DFT results

Q: What does one-shot HSE06 on r2SCAN+rVV10 orbitals and geometries give for a freestanding (100) film of cubic-phase CeO2 (fluorite, space group Fm-3m) with a thickness of 6 cation layers (surface loading of 1 HF for every 29 Å² of each face) (remark: this method missed its lab check; sensitive to the arrangement of H; the k-mesh can miss a band edge)?
A: The ionisation energy (from the bulk band edge, mean of both faces) is 8.17 eV.

Task: estimate the r2SCAN+rVV10 result for a substrate-free HfO2 film 6 cation layers thick, cut parallel to the (-111) plane of the monoclinic P21/c crystal ((2×1) surface supercell, unpassivated, 2 La_Hf + 1 V_O per 87 Å², dopants in the central layers) (remark: not checked against measurements; the k-mesh can miss a band edge).
Answer: ionisation energy (face with the higher vacuum level) 6.86 eV, ionisation energy (face with the lower vacuum level) 6.45 eV, electron affinity (face with the higher vacuum level) 2.92 eV, electron affinity (face with the lower vacuum level) 2.51 eV and computed band gap (counting any surface states) 3.9 eV

Q: What does one-shot HSE06 on r2SCAN+rVV10 orbitals and geometries give for a substrate-free ZrO2 film 6 cation layers thick, cut parallel to the (001) plane of the monoclinic P21/c crystal (2×1 cell with bare faces: 2 Sc substituted for Zr, 1 V_O, 54 Å² cell, dopant layer = 2nd cation layer from the surface) (remark: not checked against measurements; includes a move of the O vacancy to the surface; the k-mesh can miss a band edge)?
A: The ionisation energy (face near the dopants) is 7.50 eV, the ionisation energy (far face) is 8.85 eV, the electron affinity (face near the dopants) is 2.29 eV, the electron affinity (far face) is 3.65 eV and the computed band gap (counting any surface states) is 5.2 eV.

Q: What does r2SCAN+rVV10 give for a free-standing (001) film of 6 cation layers cut from polar orthorhombic (Pca21) Hf0.5Zr0.5O2 (polar axis c, Hf and Zr in alternate planes, 1×2 cell, with 2 × (OH⁻ added on the positive face and H⁺ added on the negative face), doped with 2 Dy for Hf and 1 O vacancy per 53 Å² cell, dopants in the outermost cation layer at the polarization's negative face) (remark: not checked against measurements; includes a lasting rearrangement of the host; sensitive to the arrangement of H; the k-mesh can miss a band edge; 4f levels left out)?
A: The ionisation energy (polarization's positive face) is 6.75 eV, the ionisation energy (polarization's negative face) is 6.55 eV, the electron affinity (polarization's positive face) is 2.66 eV, the electron affinity (polarization's negative face) is 2.46 eV and the computed band gap (counting any surface states) is 4.1 eV.

Q: What does r2SCAN+rVV10 give for a slab model of the cubic ZrO2 (111) surface (Fm-3m, free-standing, 5 cation layers) (2 O removed per 45 Å² of each surface, with 2 F added in place of each) (remark: not checked against measurements; the film left that phase as it relaxed, and what it became depends on the search; the k-mesh can miss a band edge)?
A: The ionisation energy (mean of both faces) is 9.27 eV, the electron affinity (mean of both faces) is 4.46 eV and the computed band gap (counting any surface states) is 4.8 eV.

Q: What does r2SCAN+rVV10 give for a substrate-free ZrO2 film 6 cation layers thick, cut parallel to the (001) plane of the monoclinic P21/c crystal (bare 2×1 supercell of 54 Å² with 1 Y substituting for Zr and 1 interstitial H, dopants at mid-film) (remark: not checked against measurements; the k-mesh can miss a band edge)?
A: The ionisation energy (face with the higher vacuum level) is 8.12 eV, the ionisation energy (face with the lower vacuum level) is 8.08 eV, the electron affinity (face with the higher vacuum level) is 3.85 eV, the electron affinity (face with the lower vacuum level) is 3.81 eV and the computed band gap (counting any surface states) is 4.3 eV.

Task: estimate the one-shot HSE06 on r2SCAN+rVV10 orbitals and geometries result for an isolated slab with 6 metal-atom layers built from bulk P42/nmc HfO2 in the (001) orientation (orientation given for a 3.6 × 3.6 × 5.2 Å bulk cell, each surface carrying 4 adsorbed H2O per 25 Å²) (remark: not checked against measurements; it may have no barrier to the lower form; some molecules are loosely bound and turn easily; sensitive to the arrangement of H; only metastable; the k-mesh can miss a band edge).
Answer: ionisation energy (mean of both faces) 8.18 eV, electron affinity (mean of both faces) 1.88 eV and computed band gap (counting any surface states) 6.3 eV

Q: What does r2SCAN+rVV10 give for a free-standing (100) film of 6 cation layers cut from body-centred tetragonal (P42/mnm) ZnO (hkl for a 5.5 × 5.5 × 3.3 Å cell, 2×1 in-plane cell, +4 H2O per face per 36 Å²) (remark: not checked against measurements; some molecules are loosely bound and turn easily; sensitive to the arrangement of H; the k-mesh can miss a band edge)?
A: The ionisation energy (mean of both faces) is 5.91 eV, the electron affinity (mean of both faces) is 4.38 eV and the computed band gap (counting any surface states) is 1.5 eV.

Task: estimate the HSE06 on r2SCAN+rVV10 geometries result for a free-standing La2O3 (11-20) thin film of 8 cation layers (hexagonal, P-3m1) (orientation given for a 3.9 × 3.9 × 6.1 Å bulk cell, each surface carrying 2 adsorbed H2O per 41 Å²) (remark: not checked against measurements; sensitive to the arrangement of H; the k-mesh can miss a band edge).
Answer: ionisation energy (mean of both faces) 5.48 eV, electron affinity (mean of both faces) 0.83 eV and computed band gap (counting any surface states) 4.6 eV

Task: estimate the one-shot HSE06 on r2SCAN+rVV10 orbitals and geometries result for a free-standing (100) film of 8 cation layers cut from rock salt (Fm-3m) GaN (2×2 cell, with 3 H2O taken up on each face per 36 Å² cell) (remark: not checked against measurements; it may have no barrier to the lower form; sensitive to the arrangement of H; only metastable; the k-mesh can miss a band edge).
Answer: ionisation energy (mean of both faces) 5.29 eV, electron affinity (mean of both faces) 3.11 eV and computed band gap (counting any surface states) 2.2 eV

Task: estimate the one-shot HSE06 on r2SCAN+rVV10 orbitals and geometries result for an isolated slab with 6 metal-atom layers built from bulk ferroelectric Pca21 HfO2 in the (111) orientation (polar axis c, 1 OH⁻ on the positive face and 1 H⁺ on the negative face, with 2 Gd for Hf and 1 O vacancy per 45 Å² cell, dopants in the middle layers) (remark: not checked against measurements; the doped film is only metastable; sensitive to the arrangement of H; the k-mesh can miss a band edge; 4f levels left out).
Answer: ionisation energy (polarization's positive face) 7.30 eV, ionisation energy (polarization's negative face) 6.70 eV, electron affinity (polarization's positive face) 1.67 eV, electron affinity (polarization's negative face) 1.07 eV and computed band gap (counting any surface states) 5.6 eV

Q: What does r2SCAN+rVV10 give for an isolated slab with 8 metal-atom layers built from bulk P42/nmc Hf0.5Zr0.5O2 in the (100) orientation (3.6 x 3.6 x 5.2 Å reference cell for hkl, interleaved Hf and Zr planes, top and bottom surfaces each with 3 HCl adsorbed per 37 Å² cell) (remark: the same calculation in HSE06 missed its lab check; some molecules are loosely bound and turn easily; sensitive to the arrangement of H; the k-mesh can miss a band edge)?
A: The ionisation energy (from the bulk band edge, mean of both faces) is 8.50 eV.

Task: estimate the r2SCAN+rVV10 result for an isolated slab with 6 metal-atom layers built from bulk ferroelectric Pca21 ZrO2 in the (111) orientation (polar axis c, with 1 × (OH⁻ added on the positive face and H⁺ added on the negative face), doped with 1 Al for Zr and 1 interstitial H per 46 Å² cell, dopants in the outermost cation layer at the polarization's negative face) (remark: not checked against measurements; includes a lasting rearrangement of the host; sensitive to the arrangement of H; the k-mesh can miss a band edge).
Answer: ionisation energy (polarization's positive face) 6.52 eV, ionisation energy (polarization's negative face) 6.80 eV, electron affinity (polarization's positive face) 2.56 eV, electron affinity (polarization's negative face) 2.84 eV and computed band gap (counting any surface states) 4.0 eV

Task: estimate the r2SCAN+rVV10 result for an isolated AlN(10-10) slab of 6 cation planes built from the P6_3mc wurtzite phase (3×2 cell, bare, 1 Y_Al per 92 Å² cell, dopants in the middle layers) (remark: not checked against measurements; the k-mesh can miss a band edge).
Answer: ionisation energy (face with the higher vacuum level) 5.85 eV, ionisation energy (face with the lower vacuum level) 5.77 eV, electron affinity (face with the higher vacuum level) 2.68 eV, electron affinity (face with the lower vacuum level) 2.60 eV and computed band gap (counting any surface states) 3.2 eV

Q: What does r2SCAN+rVV10 give for a free-standing (100) film of 6 cation layers cut from polar orthorhombic (Pca21) HfO2 (polar axis c, 1×2 cell, bare, doped with 1 Y for Hf and 1 interstitial H per 51 Å² cell, dopants in the middle layers) (remark: not checked against measurements; the doped film is only metastable; the k-mesh can miss a band edge)?
A: The ionisation energy (face with the higher vacuum level) is 7.67 eV, the ionisation energy (face with the lower vacuum level) is 7.43 eV, the electron affinity (face with the higher vacuum level) is 3.50 eV, the electron affinity (face with the lower vacuum level) is 3.25 eV and the computed band gap (counting any surface states) is 4.2 eV.

Task: estimate the r2SCAN+rVV10 result for a substrate-free TiO2 film (tetragonal rutile, P42/mnm) with (001) orientation and 10 layers of cations (cell: 2×2, cell area: 84 Å², HF uptake: 4 per face per cell) (remark: not checked against measurements; sensitive to the arrangement of H; the k-mesh can miss a band edge).
Answer: ionisation energy (mean of both faces) 7.68 eV, electron affinity (mean of both faces) 5.13 eV and computed band gap (counting any surface states) 2.5 eV

Task: estimate the r2SCAN+rVV10 result for a substrate-free Hf0.5Zr0.5O2 film 6 cation layers thick, cut parallel to the (-111) plane of the monoclinic P21/c crystal (alternating Hf/Zr cation planes, unpassivated, 2 Sc_Hf + 1 V_O per 44 Å² surface cell, dopants in the top cation layer) (remark: not checked against measurements; the k-mesh can miss a band edge).
Answer: ionisation energy (face near the dopants) 6.00 eV, ionisation energy (far face) 6.84 eV, electron affinity (face near the dopants) 2.06 eV, electron affinity (far face) 2.90 eV and computed band gap (counting any surface states) 3.9 eV

Task: estimate the one-shot HSE06 on r2SCAN+rVV10 orbitals and geometries result for a substrate-free TiO2 film (tetragonal rutile, P42/mnm) with (110) orientation and 6 layers of cations (2×1 cell, bare faces, 1 lanthanum in place of titanium and 1 fluorine in place of oxygen per 38 Å² cell, dopants in the middle layers) (remark: not checked against measurements; the k-mesh can miss a band edge).
Answer: ionisation energy (face with the higher vacuum level) 8.45 eV and ionisation energy (face with the lower vacuum level) 6.90 eV